Simulation summary

InNiMgLi in F-43m by DFT (r2SCAN) => formation energy from the elements -0.26 eV per atom
SnHg3F6 in R-3 by DFT (r2SCAN) => magnetic moment 0.00 μB per atom
PbPdTh in P-62m by r2SCAN+rVV10 => magnetic moment 0.00 μB per atom
Li3Ga in P63/mmc by DFT (r2SCAN) => volume per atom 16.5 Å3/atom
GaLi2 in Cmcm by DFT (r2SCAN) => crystallographic density D_x 3.03 g/cm^3, decomposition energy (negative if stable) -10 meV per atom, E_coh per atom 2.32 eV per atom, DOS(E_F) 0.21 per eV per atom
Sc4N3S in R-3m by phonons alone in r2SCAN, at 300 K => electron λ_mfp (300 K, r2SCAN) 14.1 nm
NbCuS2 in P63mc by hybrid DFT (HSE06) => magnetic moment 0.00 μB per atom
FeP4 in P21/c by DFT (PBE) => formation energy from the elements -0.35 eV per atom
BaTeO3 in R3m by DFT (r2SCAN) => ε(0) 19.1 [measured: BaTeO3 (phase not stated): static permittivity = 10 (ceramic, microwave frequency)]
AcNaO2 in R-3m by hybrid DFT (HSE06) => magnetic moment 0.00 μB per atom
InPbS2 in R-3m by DFT (r2SCAN) => crystallographic density D_x 6.62 g/cm^3, decomposition energy (negative if stable) 134 meV per atom, E_coh per atom 3.33 eV per atom, DOS(E_F) 0.54 per eV per atom
SrPd in Pm-3m by DFT (PBE) => volume per atom 26.1 Å3/atom